At the TASK on r²SCAN geometries level, 4H-SiC (P63mc) with Te on 2.08% of the C sites (1.0×10²¹ cm⁻³) (periodic array of neutral dopants, site beside 4 Si (hexagonal), at the undoped r2SCAN lattice, site symmetry m, no spin-orbit coupling) (remark: not checked against measurements; another form is close in energy, and other methods may prefer it) shows a calculated mean energy of the impurity band in the gap (above the valence band edge) of 2.04 eV, a calculated bottom of the impurity band in the gap (above the valence band edge) of 1.62 eV, a calculated top of the impurity band in the gap (above the valence band edge) of 2.17 eV, a filling of the impurity band in the gap of 100 %, a share on Te of the impurity band in the gap of 5 % and a share on Te's neighbors of the impurity band in the gap of 24 %.
According to r²SCAN on r²SCAN+rVV10 geometries, a Zr atom (bonded to 4 Cl, and to 2 O of the surface) of intact adsorbed ZrCl4 on hydroxylated m-HfO2(-111) slab with 2.3 singly coordinated and 2.3 bridge-bonded OH groups per nm² of surface (coverage 0.76 per nm²) (remark: at best metastable, as a reacted form is lower; a bond of the surface opens) has a Bader charge of Zr (ground state) of 2.48 e, a Bader charge of Zr (with the core hole, counting its charge) of 2.42 e and an adsorbate's gain of Bader electrons with the core hole (which overstates the charge transfer) of 0.47.
According to r²SCAN on HSE06 geometries, the hydrogen-magnesium pair (H_i–Mg_Al) in corundum (aluminum(III) oxide) (charge -1, spin 1/2, about C3 symmetry) (remark: this charge is never the stable one) has a net spin on all the Al atoms of 0.01 electrons, a net spin on all the H atoms of 0.67 electrons, a net spin on all the Mg atoms of 0.01 electrons and a net spin on all the O atoms of 0.32 electrons.
According to r2SCAN, an unsupported 0.63-nm-thick nanosheet with (110) faces, made of RuAl (ruthenium monoaluminide) (space group Pm-3m) (3 atomic layers, with 7.9 O atoms/nm² adsorbed in an ordered layer on the top face) (remark: magnetic here, unlike the bulk, perhaps spuriously; functionals differ widely on its moments) has a largest atomic magnetic moment of 0.61 μB, a lowest atomic magnetic moment (negative if opposed to the largest) of -0.13 μB and a net sum of the atomic magnetic moments (per 7-atom cell) of 0.90 μB.
According to HSE06, the nitrogen-nitrogen pair (N_i–N_C) in 4H-carborundum (4H polytype, charge +1, spin 1/2, on the quasi-cubic site of C, about Cs symmetry, nucleus: C with 4 Si at 1.86 to 1.89 Å, 2.83 Å from the atom with the most spin, mean of 2 alike) has an isotropic ¹³C hyperfine coupling a of 14.6 MHz, an axial ¹³C hyperfine coupling b (A∥ = a + 2b) of 2.70 MHz, a net spin on the atom (in its Voronoi cell) of 0.024 electrons, a net s spin on the atom (in its PAW sphere) of 0.003 electrons and a net p spin on the atom (in its PAW sphere) of 0.013 electrons.
At the r²SCAN+rVV10 level, the reaction GeH4 → GeH3* + H* (opening one of the surface's Si-Si bonds) on Si(100)-(2×1), with one H on each dimer atom (1.18 nm² cell) shows a Ge-Si distance at the transition state (a bond that the reaction forms) of 2.73 Å, a H-Si distance at the transition state (a bond that the reaction forms) of 2.25 Å, a Ge-H distance at the transition state (a bond that the reaction breaks) of 1.84 Å, a Si-Si distance at the transition state (a bond that the reaction breaks) of 3.12 Å, a lower bound on the transition state's imaginary frequency of 950 cm-1 and a zero-point correction to the transition-state energy (relative to the separated reactants) of -0.05 eV.
According to ωB97M-V/SMD//B3LYP-D4, transition state 1 in the aqueous-phase In–P scission of the InP model cluster InCl2(H2O)-PH2 by HCl (3 further explicit waters, etchant at 1 mol/L, its parts already together, a path on which the metal first binds the new group; at this point: In-Cl forms) has a In-P Wiberg bond order (bond to the leaving group) of 0.93, an intrinsic atomic orbital charge on the central In of 1.03 e, an intrinsic atomic orbital charge on the leaving P of -0.22 e and a In-Cl Wiberg bond order (forming bond) of 0.20.
At the RPA@PBEsol//r²SCAN+rVV10 level, EtOH adsorbed on bare W(110) (coverage 0.88 per nm², intact) (remark: not checked against measurements) shows an adsorption energy (negative if bound) of -0.85 eV.
At the HISS level, H interstitial near the amorphous ZrO2/amorphous SiO2 interface (4.6 Å into the amorphous ZrO2 from interface 1, bonded to 1 O at charge +1, bonded to 3 Zr at charge -1, Fermi level at the VBM of amorphous ZrO2, against H2 molecules) (remark: one site in one model; the H stays a proton, with its electrons on the stack's own atoms; not checked against measurements) shows a formation energy (charge 0) of 1.73 eV.
According to ωB97M-V/C-PCM//B3LYP-D4 with no outer waters and a literature proton hydration energy, the aqueous equilibrium [PtCl3(OH)(H2O)2] ⇌ [PtCl3(OH)2(H2O)]⁻ + H⁺ (remark: the same calculation in ωB97M-V/SMD missed its lab check; a species may have a lower form) has a pKa at 25 °C of -2.3.
According to scalar-relativistic LDA, a pair of neutral Sn and Re atoms in vacuum (lowest electronic state found, relative to the separate atoms) (remark: not checked against measurements; lacks spin-orbit coupling, which matters here) has an interaction energy (1.8 Å apart) of 5.925 eV, an interaction energy (2 Å apart) of -0.365 eV, an interaction energy (2.2 Å apart) of -2.919 eV and an interaction energy (2.4 Å apart) of -3.611 eV.
According to ωB97M-V/SMD//B3LYP-D4 with no outer waters, the binding of the H3SiO4⁻ anion to [Ni(H2O)6]²⁺ yielding [Ni(H3SiO4)(H2O)5]⁺ + H2O in water (ligand, in any protonation state: silicate) (remark: this method missed its lab check; the method's mean absolute error on like measurements is 8.1 log units) has a log10 of the binding constant at 25 °C of 10.2 and a standard Gibbs energy of reaction at 25 °C of -58.1 kJ/mol.